{"formula": "bare Co(0001)", "case": "surface Co atom (bonded to 9 Co, and to Cl of the adsorbate; 0.1 Å above the adsorbate-free surface's top heavy atom; one of 4 alike) beside intact adsorbed MoOCl4, coverage 1.19 per nm²", "xc": "PBEsol ΔSCF on r²SCAN+rVV10 geometries", "remark": "its lab check passed, but had no case like this; its calibration, in a metal, may not carry over; at best metastable, as a reacted form is lower; about the mean of a spin-split line", "Co 2p3/2 core-level binding energy relative to E_F (calibrated against one experimental peak) [eV]": 778.13}